As5Ga6N (space group P31m) by mBJ → hole mass (harmonic mean over directions) 0.232 m_e
cubic NSc, (110)-oriented surface, t_film = 8.0 Å by LDA → work function 3.6 eV
WC-type MoP, (11-20)-oriented surface, t_film = 6.5 Å by LDA (remark: doubtful: it includes the strain energy of another functional's geometry) → surface energy 2.7 J/m²
B2Fe3Ni (space group Fmm2), (110)-oriented surface, t_film = 3.6 Å by PBEsol → computed band gap 0.0 eV
ordered Hf0.5Ti0.5Se2 (space group P-3m1), neutral O interstitial, supercell size: 24 atoms, reference: pure elements by MACE-MPA-0 (machine-learned potential) (remark: doubtful: it includes the strain energy of another functional's geometry) → formation energy -0.9 eV
orthorhombic Cd2O4Sn, (010)-oriented surface, t_film = 10.0 Å by LDA → surface energy 1.3 J/m²
GaAl2Sb3 (space group P3m1), neutral Al vacancy (site 1 of 2), 24-atom cell by PBE → mean outward shift of the defect site's first shell of neighbours -0.262 Å, largest shift of a host atom 0.351 Å
ordered GeSn1.5Si0.5N4 (space group C2) by PBEsol → hole mass (harmonic mean over directions) 1.424 m_e
Pb3S2Se (space group C2/m), (100) surface, 19.3 Å film by PW91 → electron affinity 4.1 eV
FeTe4V (space group P-6m2), neutral vacant Te site (next to 3 Fe), 24-site supercell by rev-vdW-DF2 → density of states within about 0.4 eV of the Fermi level 0.781 states/eV per atom, spin polarisation near the Fermi level -39.47 %, net spin moment of the cell 7.673 μB, largest spin moment on one atom 1.435 μB
AlBMo MAB phase, (001)-oriented surface, t_film = 7.7 Å by PBEsol → density of states within about 0.2 eV of the Fermi level 0.499 states/eV per atom
vacancy-ordered double perovskite Br6Cs2Te by PBEsol → static dielectric constant 8
Mo2W (space group P-3m1) by r²SCAN → density of states within about 0.4 eV of the Fermi level 0.531 states/eV per atom
ordered Ge0.5SiSn0.5C (space group Cm) by PBEsol → mean distance from Ge to its 5 nearest neighbours 2.496 Å
zinc-blende GaSb (space group F-43m), neutral Sb-on-Ga antisite, Sb-rich environment, 32 atoms per supercell by r²SCAN (remark: doubtful) → formation energy 1.6 eV
Ga3In2Sc3 (space group P-6m2) by PBE → density of states within about 0.4 eV of the Fermi level 0.787 states/eV per atom
GaSbSe2Te (space group R3m) by PBE+D3(BJ) → formation energy -0.3 eV per atom
AlB2P3 (space group P3m1), (11-20)-oriented surface, t_film = 5.1 Å by PBEsol (remark: doubtful: it includes the strain energy of another functional's geometry) → surface energy 1.2 J/m²
LaCuSb2 (space group P4/nmm), (100) surface, 4.4 Å film by r²SCAN (remark: doubtful) → density of states within about 0.2 eV of the Fermi level 0.388 states/eV per atom
AlCu (space group R-3m), (11-20)-oriented surface, t_film = 6.9 Å by PBEsol → computed band gap 0.0 eV [experiment: bulk AlCu (body-centered orthorhombic): band gap = 0 eV (metallic, no gap)]
LaNiSi (space group I41md), (110)-oriented surface, t_film = 7.3 Å by LDA → mean distance to the nearest neighbour 2.447 Å, distance between the film's outermost nuclei 5.584 Å, shortest distance between two atoms 2.213 Å
AgI (space group Fm-3m), Zn substituting for Ag, 1 in 16 by LDA → lattice constant a 5.894 Å, mean distance from the doped site to its 6 nearest neighbours 2.902 Å, change in volume per atom -0.632 %
fluorite CdF2 (space group Fm-3m), (111)-oriented surface, t_film = 15.6 Å by r²SCAN → electron affinity 4.8 eV [experiment: CdF2 (fluorite, Fm-3m): electron affinity = 4 eV (single crystal, photoemission yield)]
MgZnO2 (space group P4/mmm), (110) surface, 6.4 Å film by PBE → computed band gap 1.1 eV [experiment: Mg0.5Zn0.5O (alloy): band gap = 4.5 eV (film, metastable solid solution)]